First-principles data

## Al3AuZr3Si2 in P-62m, No. 189
HSE12s+SOC results
volume: 17.2 Å³ per atom

## Na4H4TeSSe2 in Cm, No. 8
HSE12s results
volume: 20.5 Å³ per atom

## SnSH2 in Cm
r2SCAN+rVV10 results
remark: doubtful: it relaxed to a cell whose proportions differ from the given one's by over 8%
volume: 22.1 Å³ per atom

## Al3Ir in Cmcm, No. 63
r2SCAN+SOC results
volume: 14.9 Å³ per atom

## Pb3SnO6 in R-3
MACE-MPA-0 (machine-learned potential) results
volume: 15.1 Å³ per atom

## GeSiC in Imm2
optB88-vdW results
volume: 14.7 Å³ per atom

## Cu3WAs2 in P-4m2
MS-B86bl results
volume: 14.5 Å³ per atom

## Zn3S2Se in R3m, No. 160
SevenNet-l3i5+D3(BJ) (machine-learned potential) results
volume: 20.6 Å³ per atom